Calculated properties

formula	space group	functional	lattice constant a [Å]	measured
cubic BeTe	F-43m	r²SCAN	5.663	a = 5.626 Å (sphalerite, 298 K)